DFT results

Compound & System & Functional & Result \\
\hline
first transition state in the aqueous oxidation of the Si-P bond of SiH2(OH)-PH2 (a cluster model of phosphorus-doped silicon) by H2O2 with NH3 & 3 further explicit waters, etchant at 1 mol/L, its parts already together, multistep oxidation; at this point: Si-O forms & B3LYP-D4/C-PCM & length of the Si–P bond to the leaving group 2.271 Å; imaginary-mode frequency ν$_{i}$ (magnitude) 75 1/cm; Si···O distance for the bond being formed 2.392 Å; forming bond–leaving group bond angle 79 deg \\
the first intermediate in the aqueous oxidation of the Si-P bond of Si(OH)3-PH2 (a cluster model of phosphorus-doped silicon) by peracetic acid & 3 further explicit waters, etchant at 1 mol/L, multistep oxidation; at this point: with the bond whole after the oxidant has split & B3LYP-D4/C-PCM & length of the Si–P bond to the leaving group 2.282 Å \\